Computed values

With r2SCAN+rVV10, we obtain for an antiparallel bilayer of Bi2Te3 sliding from AbCaB CbAcB to AbCaB AcBaC stacking (sites lettered from the bottom, anions in capitals) (remark: not checked against measurements) an energy of a shear domain wall (Frenkel-Kontorova model) of 0.849 eV/nm, an energy of a tensile domain wall (Frenkel-Kontorova model) of 1.398 eV/nm and a width of a tensile domain wall (Frenkel-Kontorova model) of 5.85 nm. With optB86b-vdW, we obtain for a parallel MoSi2N4 bilayer sliding from AbBcBbA BcCaCcB to AbBcBbA CaAbAaC stacking (biaxially strained by -2%, stacking written from the bottom layer up, anion sites capitalized) (remark: not checked against measurements) an energy of a shear domain wall (Frenkel-Kontorova model) of 1.453 eV/nm, an energy of a tensile domain wall (Frenkel-Kontorova model) of 2.489 eV/nm and a width of a tensile domain wall (Frenkel-Kontorova model) of 13.50 nm. Calculations on WSSe (Se-W-S upward) sliding atop WSSe (S-W-Se upward) from AbA BcB to AbA CaC stacking (under a normal load of 2 GPa, stacking sequence read from the bottom, uppercase = anion) with r2SCAN+rVV10 (remark: not checked against measurements) yield an energy of a shear domain wall (Frenkel-Kontorova model) of 1.197 eV/nm, an energy of a tensile domain wall (Frenkel-Kontorova model) of 1.900 eV/nm and a width of a tensile domain wall (Frenkel-Kontorova model) of 5.54 nm.